DFT results

diamond cubic Si in Fd-3m, Pt on Si's site next to Sn on Si's site, net spin 0 μB at charge 0 and 1 μB at charge -1 by DD-r2SCAN (remark: the spin is unsure; from an extrapolated curve; such barriers missed their lab check, and real ones can be far lower) → classical capture barrier from the configuration-coordinate curves (electron capture at charge 0) 0.02 eV
monoclinic hafnium oxide, As_{O}, O site with 3 Hf ligands, mean bond length 2.08 Å, net spin moment 0 μB when the charge is +1 and 1 μB when it is 0 by DD-r2SCAN (remark: it has rearranged away from the named sites; a lower electronic state was found; one charge is never the lowest (negative U); from an extrapolated curve; such barriers missed their lab check, and real ones can be far lower) → classical capture barrier from the configuration-coordinate curves (electron capture at charge +1) 0.14 eV
beta-silicon nitride, Ir_{Si}, N↑ − N↓ equivalent to 1 μB at q = -2 and 0 μB at q = -3, higher-lying local minimum at q = -2 by HSE06 hybrid DFT (remark: the spin is unsure; one vibration describes it poorly; such barriers missed their lab check, and real ones can be far lower) → classical capture barrier from the configuration-coordinate curves (electron capture at charge -2) 0.20 eV, Marcus capture barrier (electron capture at charge -2) 0.02 eV, Marcus capture barrier (hole capture at charge -3) 1.74 eV
quartz (silica) in P3_221, trigonal, P_{O}, total magnetic moment 2 μB for q = +1 and 1 μB for q = 0 by HISS (remark: the spin is unsure; such barriers missed their lab check, and real ones can be far lower) → classical capture barrier from the configuration-coordinate curves (hole capture at charge 0) 0.65 eV, Marcus capture barrier (hole capture at charge 0) 0.51 eV